First-principles data

Task: estimate the LDA result for Ga₃SbAs₄ (#156).
Answer: density of states within about 0.2 eV of the Fermi level 0.313 states/eV per atom

Q: What does PBEsol give for TaW₃Mo₄Ru₄Pt₄ (#71) (-3% (001) biaxial strain)?
A: The theoretical band gap is 0.00 eV.

Task: estimate the HISS result for CaInSn (#194) (at 0.5 GPa).
Answer: volume 26.5 Å³/atom

Task: estimate the MACE-MPA-0 (machine-learned potential) result for In3PAs2 (P4/mmm) (remark: without LO-TO splitting).
Answer: highest zone-center phonon 143 cm-1